[ωB97M-V//ωB97X-D3(BJ)] gas-phase reaction e + SiHClBr2 → SiHClBr + Br⁺ + 2e (remark: not checked against measurements): thermochemical threshold at 0 K = 15.62 eV
[PBE0-D3(BJ)//ωB97X-D3(BJ)] gas-phase ion-pair formation e⁻ + TiCl4(NCMe) → TiCl4⁻ + MeCN⁺ + e⁻, NCMe: acetonitrile (remark: not checked against measurements): thermochemical threshold at 0 K = 9.35 eV